First-principles data

InGa2Sb3 (P63mc) was studied in N12, where its ΔH_f equals -0.1 eV/atom. AlB2-type tantalum diboride (P6/mmm) ((10-10) biaxial strain, ε = -1.2%) was studied in PET-MAD-S 1.6 (machine-learned potential), where its lowest q = 0 optical phonon frequency ν_opt (minus sign if imaginary) equals 418.4 cm-1. Within DFT (PBEsol), BaSrS2O6 (R-3) (on the lattice of BaSrSe2O6) is found to have a static dielectric constant κ of 17. Ta4Nb3 (I4/mmm) was studied in HSE06 hybrid DFT (remark: without LO-TO splitting), where its ω_max(Γ) equals 193 cm-1. Within rVV10, monoclinic GaInSSe (Cm) is found to have an electron band mass of 0.09 m_0. Within DFT (PBEsol), tetragonal Ga4Ta2Sc (I4/mmm) is found to have a ΔH_f of -0.4 eV/atom. triclinic SnGe3RuP4 (P1) was studied in HSE06 hybrid DFT, where its ρ equals 5.480 g cm⁻³, its nearest-neighbor distance averaged over all atoms equals 2.382 Å, its cell parameter a equals 5.149 Å, its cell length b equals 5.841 Å, its lattice constant c equals 6.438 Å and its mean Ge–neighbor distance (4 nearest neighbors) equals 2.412 Å. monoclinic GaNaAs (C2/m) ((001) biaxial strain, ε = -1%) was studied in HSE06 hybrid DFT, where its calculated E_gap equals 0.8 eV. Within HSE06 hybrid DFT, cubic ordered Sc0.75Al0.25N (Pm-3m) (at p = 8 GPa) is found to have a calculated E_gap of 1.4 eV. rhombohedral Li5HF4 (R-3m) was studied in TASK, where its calculated lowest direct bandgap equals 8.125 eV. Within OFR2, W2Ti4C5Si (P3m1) (remark: doubtful: it includes the strain energy of another functional's geometry) is found to have a ΔH_f of -0.3 eV/atom. Within PBEsol+SOC, MoVTe4 (P-6m2) (-4.5% uniaxial strain along [1-100]) is found to have a maximum atom-resolved spin moment of 0.901 μB and a highest atom-resolved orbital moment m_L in absolute value of 0.037 μB. Within HSE06 hybrid DFT, tetragonal AuPt2Sc3 (P4/mmm) is found to have a ΔH_f of -1.2 eV/atom. trigonal ordered Rb0.5Cs2.5P (P3m1) was studied in r2SCAN meta-GGA, where its ρ equals 3.712 g cm⁻³, its nearest-neighbor distance averaged over all atoms equals 3.575 Å, its cell parameter a equals 6.204 Å, its lattice constant c equals 10.90 Å and its mean first-shell distance at the Cs site equals 3.929 Å. rhombohedral Al5PBi2Sb2 (R3m) ((0001) biaxial strain, ε = +1.6%) was studied in DFT-LDA, where its volume per atom equals 29 Å³/atom. orthorhombic GaIn4P4Sb (Imm2) (at p = 6 GPa) was studied in GFN1-xTB (tight binding), where its volume per atom equals 25 Å³/atom. Within r2SCAN meta-GGA, TiPd7 (Fm-3m) (+1.5% biaxial strain in the (001) plane) is found to have a density of states N(E) averaged over approximately E_F ± 0.2 eV of 0.988 states/eV per atom, an E(ε) − E(0) of 2.896 meV atom⁻¹ and an average in-plane stress (tensile positive) of 2.216 GPa. In2Al4AsPSb4 (Cm) was studied in PET-MAD-S 1.6 (machine-learned potential), where its Hill shear modulus equals 26.73 GPa, its Young's modulus (Voigt–Reuss–Hill average) equals 68.79 GPa, its maximum zone-centre phonon frequency ω_max of the modelled cell equals 345.6 cm-1, its ΔE_mix vs. P3m1 InAl2PSb2 and P3m1 InAl2AsSb2 equals -0.444 meV atom⁻¹, its Poisson's ratio (Voigt–Reuss–Hill average) equals 0.287 and its H_V (empirical estimate) equals 4.036 GPa. Within DFT-LDA, tetragonal In6TiHfSc4 (I4/mmm) is found to have a density of states N(E) averaged over approximately E_F ± 0.4 eV of 0.911 states/eV per atom and a maximum atom-resolved spin moment of 0.008 μB. Within DFT (PBEsol), tetragonal HgNi2FeN (P4/mmm) is found to have a bulk modulus of 207 GPa. trigonal Zr5NbC6 (P-3m1) was studied in r2SCAN meta-GGA (remark: without LO-TO splitting), where its ω_max(Γ) equals 681 cm-1. rhombohedral WTe3Se8 (R-3m) (at p = 1 GPa) was studied in r²SCAN+rVV10, where its ΔV/V equals -3.211 %. Within r2SCAN meta-GGA, MgZn4Te2Se3 (Cm) is found to have a ρ of 5.017 g cm⁻³, a nearest-neighbor distance averaged over all atoms of 2.510 Å, a cell parameter a of 21.65 Å, a cell length b of 4.183 Å, a lattice constant c of 5.905 Å and a ∠(a, c) of the conventional cell of 105.6 °. Within DFT (PBEsol), TiVWSi6 (Fmm2) is found to have a density of states N(E) averaged over approximately E_F ± 0.2 eV of 0.305 states/eV per atom, a Hill shear modulus of 144.9 GPa, a Young's modulus (Voigt–Reuss–Hill average) of 345.5 GPa, a Poisson's ratio (Voigt–Reuss–Hill average) of 0.193, a longitudinal sound speed in the polycrystalline material of 7.783 km s⁻¹ and a speed of sound (shear waves, polycrystal) of 4.803 km s⁻¹.